{"formula": "YScIrZn", "sg": "F-43m", "xc": "PBEsol", "electron-phonon resistivity at 300 K [uOhm cm]": 21.0}
{"formula": "Na2AlInH8", "sg": "Amm2, orthorhombic", "xc": "HSE06+BSE", "Eb^exc of the direct-exciton ground state [eV]": 0.831, "energy of the first bright exciton [eV]": 5.072, "real part of the complex refractive index at 589 nm with excitonic effects": 1.961}